Computed values

We ran HISS on interstitial H near the interface of amorphous Al2O3 on ZnO(11-20) (0.8 Å into the ZnO from interface 1, bonded to 1 O at charge +1, bonded to 2 Zn at charge -1) (remark: one site in one model; shallow levels aren't counted; its depth differs with its charge) and found that its q (E_VBM ≤ E_F ≤ E_CBM, ZnO) is 1 e.